The V_S⁰ defect (site 5 of 5) in ordered NbWS₂.₅Se₁.₅ (Cm) (24 atoms per supercell, pure elements as reference) was studied in DFT-r2SCAN (remark: doubtful: it includes the strain energy of another functional's geometry), where its E_f equals 2.46 eV.

Mg₂CdSc₆In₃ intermetallic (C2/m) was studied in DFT-HSE06, where its θD^el equals 357.0 K.